Calculated properties

O vacancy defect near the interface of an amorphous Al$_2$O$_3$ film with a β-Ga$_2$O$_3$(-201) substrate, distance to interface 2 = 1.9 Å, in a-Al$_2$O$_3$, Al coordination number 3 by HSE06 (remark: one site in one model; shallow levels aren't counted; a lower structure may be missing) => stable charge across the gap of β-Ga2O3 2 e